Compound  Theory  Interface energy [J/m²]
Nb2Se on CdS(0001)  DFT (r2SCAN)  -0.22
Ta3Sb on AlGaN2(000-1)  DFT (r2SCAN)  0.70